Computed values

LDA run on NaSbTeSe (P2/m, monoclinic) finished: mixing enthalpy with respect to R-3m NaSbTe2 and R-3m NaSbSe2 = 27.95 meV per atom
PBE+D3(BJ) run on 3R-niobium disulphide (R3m, rhombohedral), isolated sheet, 3 layers finished: vacuum work function = 6.1 eV
PBE0+D4 run on Mg3Zn2HgO6(1 0 0) slab (C2, monoclinic), 4.9 Å film finished: calculated band gap = 3.7 eV
LDA run on Cs3RbPd2Bi2As2 (Amm2, orthorhombic) (remark: doubtful: the cell and its end members may not have kept one structure) finished: mixing enthalpy with respect to Amm2 Cs2PdBiAs and Amm2 Rb2PdBiAs = 3.869 meV per atom
PBEsol run on Li2AgCd (F-43m), (100) surface, 11.4 Å film finished: vacuum work function = 3.8 eV
SevenNet-l3i5 (machine-learned potential) run on K2WBr2Cl4 (I4/mmm, tetragonal) (remark: doubtful: the cell and its end members may not have kept one structure) finished: mixing enthalpy with respect to Fm-3m K2WCl6 and Fm-3m K2WBr6 = 6.743 meV per atom
r²SCAN+D3(BJ) run on BiSb5Te9 (Cm, monoclinic), isolated sheet, 1 layer finished: electron affinity χ = 4.2 eV
PBE run on cobalt(II) orthosilicate (I41/amd, tetragonal) finished: average DOS within approximately ±0.4 eV of the Fermi level = 0.594 states/eV per atom, spin polarization near the Fermi level = -98.92 %, largest local spin magnetic moment μ_spin = 2.522 μB; vs experimental value: Co2SiO4 (olivine, Pnma): ordered moment = 3.86 μB (single crystal, for Co, 2.5 K, Co1 site (0,0,0), total moment, single-crystal neutron diffraction)